Calculated properties

Compound	System	Theory	Remark	Vertical CTL from q = +4 to q = +3 with respect to the Al0.25Ga0.75N VBM [eV]	E(q = +3, geometry of q = +4) − E(q = +3, relaxed geometry) [eV]	Mass-weighted distortion ΔQ (+4/+3) [amu^½ Å]
Ga vacancy near the SiO2 interface on both polar faces of Al0.25Ga0.75N	0.8 Å into the Al0.25Ga0.75N from interface 1, the metal face, (0001), of Al0.25Ga0.75N against SiO2, at a site bonded to 3 N + 1 O	DFT-HSE06	one site in one model; one charge is only metastable; the defect moves or rebonds away from this site; includes a wider rearrangement of the stack; not converged with the cell's size; this method missed its lab check	0.58	0.86	2.7